Simulation summary

[rev-vdW-DF2//r2SCAN+rVV10] amorphous SiO₂ with 4.1 OH/nm², reaction C6H15OSi* + H* → C6H16OSi at a full inhibitor layer of butyl(dimethylamino)dimethylsilane (bound by SiMe2(nBu)(NMe2) + H* → SiC6H15* + C2H7N; 2.1 per nm²), 1.45 nm² periodic slab model (remark: r2SCAN+rVV10 missed its lab check on layers' densities and losses; a higher saddle may lie on the way; an unconfirmed saddle; one patch of a glass that a learned potential made; the saddle covers only part of the step; the slab has a lower form): activation barrier = 1.84 eV
[rev-vdW-DF2//r2SCAN+rVV10] otherwise H-passivated Si(001)-2×1 surface, reaction NH3(g) → NH2* + H* (dissociative adsorption) at the two atoms of one dimer (bare Si and bare Si), 2.36 nm² simulation cell (remark: r2SCAN+rVV10 missed its lab check on barriers): activation barrier relative to the adsorbed state = 0.77 eV, ΔE‡ measured from the infinitely separated reactants = -0.51 eV, energy barrier of the reverse step = 1.69 eV
[optB88-vdW//r2SCAN+rVV10] a-Si₃N₄ slab terminated by NH₂ (4.3 nm⁻²) and NH (4.3 nm⁻²), reaction C2H3O2* + H2 → AcOH + H* at a full inhibitor layer of acetic acid (bound by AcOH + NH2* → C2H3O2* + NH3; 4.3 per nm²), 1.16 nm² periodic slab model (remark: r2SCAN+rVV10 missed its lab check on layers' densities and losses; its edge-sharing tetrahedra may be unusually reactive; one patch of a glass that a learned potential made; the slab has a lower form): activation energy from the adsorbed state = 2.05 eV, transition-state level, with the zero of energy at the separated reactants = 1.92 eV, reaction energy with the products still adsorbed, referenced to the separated reactants = 0.34 eV, ΔE_rxn (separated reactants → separated products) = 1.14 eV, E_des of the gaseous product = 0.80 eV